[PBEsol+DMFT] Sr2Cr2OTe2F2 (I4/mmm), at 12 GPa: largest lasting moment of a d shell in the paramagnet = 3.807 μB, largest instantaneous moment of a d shell = 3.937 μB
[PBEsol+DMFT] hexagonal Cr2AlB (P63/mmc, No. 194): largest lasting moment of a d shell in the paramagnet = 0.333 μB, largest instantaneous moment of a d shell = 1.927 μB, mass enhancement of the quasiparticles = 1.333
[PBEsol+DMFT] orthorhombic Al2Co3RhNi2 (Fmmm, No. 69): largest lasting moment of a d shell in the paramagnet = 0.927 μB, largest instantaneous moment of a d shell = 1.615 μB, mass enhancement of the quasiparticles = 2.228
[PBEsol+DMFT] Nb2CSb MAX phase: largest lasting moment of a d shell in the paramagnet = 0.104 μB, largest instantaneous moment of a d shell = 1.702 μB, mass enhancement of the quasiparticles = 1.084
[PBEsol+DMFT] hexagonal ZrPd2Ga (P63/mmc, No. 194): largest lasting moment of a d shell in the paramagnet = 0.003 μB, largest instantaneous moment of a d shell = 0.794 μB, mass enhancement of the quasiparticles = 1.007
[PBEsol+DMFT] rhombohedral YNi2In (R-3m, No. 166): largest lasting moment of a d shell in the paramagnet = 0.062 μB, largest instantaneous moment of a d shell = 0.978 μB, mass enhancement of the quasiparticles = 1.242
[PBEsol+DMFT] ilmenite lithium niobate, +1% biaxial strain parallel to (11-20): largest lasting moment of a d shell in the paramagnet = 0.000 μB, largest instantaneous moment of a d shell = 1.365 μB
[PBEsol+DMFT] cubic MgTi3N (Pm-3m, No. 221): largest lasting moment of a d shell in the paramagnet = 0.150 μB, largest instantaneous moment of a d shell = 1.656 μB, mass enhancement of the quasiparticles = 1.267
[PBEsol+DMFT] monoclinic Ti4S5O (C2, No. 5): largest lasting moment of a d shell in the paramagnet = 0.210 μB, largest instantaneous moment of a d shell = 1.496 μB, mass enhancement of the quasiparticles = 1.318
[PBEsol+DMFT] orthorhombic Rh3AsP (I212121, No. 24), (100) biaxial strain, ε∥ = +2.4%, ε⊥ = 0: largest lasting moment of a d shell in the paramagnet = 0.075 μB, largest instantaneous moment of a d shell = 1.193 μB, mass enhancement of the quasiparticles = 1.120
[PBEsol+DMFT] hexagonal Ta2VN3 (P-62c, No. 190): largest lasting moment of a d shell in the paramagnet = 0.139 μB, largest instantaneous moment of a d shell = 1.689 μB, mass enhancement of the quasiparticles = 1.200
[PBEsol+DMFT] tetragonal Sr4NiAu (P4/mmm, No. 123): largest lasting moment of a d shell in the paramagnet = 0.026 μB, largest instantaneous moment of a d shell = 0.793 μB, mass enhancement of the quasiparticles = 1.015
[PBEsol+DMFT] 1T-vanadium diselenide, -1.6% biaxial strain parallel to (0001): largest lasting moment of a d shell in the paramagnet = 0.553 μB, largest instantaneous moment of a d shell = 1.913 μB, mass enhancement of the quasiparticles = 1.536
[PBEsol+DMFT] hexagonal MoNiCu (P-6m2, No. 187): largest lasting moment of a d shell in the paramagnet = 0.051 μB, largest instantaneous moment of a d shell = 1.784 μB, mass enhancement of the quasiparticles = 1.262
[PBEsol+DMFT] Co4Ag (Immm): largest lasting moment of a d shell in the paramagnet = 1.058 μB, largest instantaneous moment of a d shell = 1.687 μB, mass enhancement of the quasiparticles = 2.799
[PBEsol+DMFT] Li3MoSe3F3 (R3): largest lasting moment of a d shell in the paramagnet = 0.152 μB, largest instantaneous moment of a d shell = 1.773 μB, mass enhancement of the quasiparticles = 1.087
[PBEsol+DMFT] triclinic MnV2S4 (P-1, No. 2) (remark: not the ground state): largest lasting moment of a d shell in the paramagnet = 3.823 μB, largest instantaneous moment of a d shell = 3.991 μB
[PBEsol+DMFT] tetragonal SrPd2P4 (I4/mmm, No. 139): largest lasting moment of a d shell in the paramagnet = 0.013 μB, largest instantaneous moment of a d shell = 0.717 μB, mass enhancement of the quasiparticles = 1.016
[PBEsol+DMFT] orthorhombic BaTiMnAs2O (Pmmm, No. 47): largest lasting moment of a d shell in the paramagnet = 3.470 μB, largest instantaneous moment of a d shell = 3.663 μB
[PBEsol+DMFT] Hf3NbAl2C2 (P3m1): largest lasting moment of a d shell in the paramagnet = 0.070 μB, largest instantaneous moment of a d shell = 1.699 μB, mass enhancement of the quasiparticles = 1.024
[PBEsol+DMFT] hexagonal TiSn (P63/mmc, No. 194): largest lasting moment of a d shell in the paramagnet = 0.113 μB, largest instantaneous moment of a d shell = 1.600 μB, mass enhancement of the quasiparticles = 1.189
[PBEsol+DMFT] cubic ScRhZn4 (F-43m, No. 216), +1.2% [001] uniaxial strain: largest lasting moment of a d shell in the paramagnet = 0.008 μB, largest instantaneous moment of a d shell = 1.111 μB
[PBEsol+DMFT] tetragonal FeCoSi2 (P4/mmm, No. 123): largest lasting moment of a d shell in the paramagnet = 0.419 μB, largest instantaneous moment of a d shell = 1.614 μB, mass enhancement of the quasiparticles = 1.582
[PBEsol+DMFT] rhombohedral RbCrF6 (R-3, No. 148), -1.2% biaxial strain parallel to (0001): largest lasting moment of a d shell in the paramagnet = 0.994 μB, largest instantaneous moment of a d shell = 1.661 μB
[PBEsol+DMFT] Co2FeAl (Fm-3m), -2% biaxial strain in the (001) plane: largest lasting moment of a d shell in the paramagnet = 2.509 μB, largest instantaneous moment of a d shell = 2.735 μB
[PBEsol+DMFT] TaWMo2N4 (P-3m1): largest lasting moment of a d shell in the paramagnet = 0.064 μB, largest instantaneous moment of a d shell = 1.675 μB, mass enhancement of the quasiparticles = 1.051
[PBEsol+DMFT] orthorhombic VTa (Cmmm, No. 65), lattice parameters set to VMo values: largest lasting moment of a d shell in the paramagnet = 0.362 μB, largest instantaneous moment of a d shell = 1.889 μB, mass enhancement of the quasiparticles = 1.260
[PBEsol+DMFT] tetragonal ZrScRu2Co4C2 (I4/mmm, No. 139): largest lasting moment of a d shell in the paramagnet = 0.275 μB, largest instantaneous moment of a d shell = 1.490 μB, mass enhancement of the quasiparticles = 1.578
[PBEsol+DMFT] cubic PdGeTe (F-43m, No. 216): largest lasting moment of a d shell in the paramagnet = 0.015 μB, largest instantaneous moment of a d shell = 0.738 μB, mass enhancement of the quasiparticles = 1.012
[PBEsol+DMFT] trigonal WMoC (P-3m1, No. 164): largest lasting moment of a d shell in the paramagnet = 0.088 μB, largest instantaneous moment of a d shell = 1.755 μB, mass enhancement of the quasiparticles = 1.067
[PBEsol+DMFT] Sr2Au2NiO2Se2 (I4/mmm), on the lattice of Sr2Ag2NiO2Se2: largest lasting moment of a d shell in the paramagnet = 1.806 μB, largest instantaneous moment of a d shell = 1.864 μB
[PBEsol+DMFT] orthorhombic Ba2Mn2FeCoP4 (C222, No. 21), pressurized to 6 GPa: largest lasting moment of a d shell in the paramagnet = 0.563 μB, largest instantaneous moment of a d shell = 2.000 μB, mass enhancement of the quasiparticles = 1.486